Simulation summary

r2SCAN with semicore states gives an O atom (bonded to 2 In, 1 Ga and 1 Zn at 1.85 to 2.24 Å) in am-InGaZnO₄ (quenched sample no. 6, free of defects) (remark: such values missed their lab check; a learned potential made the glass) a nuclear quadrupole coupling constant C_Q of ¹⁷O of 3.76 MHz.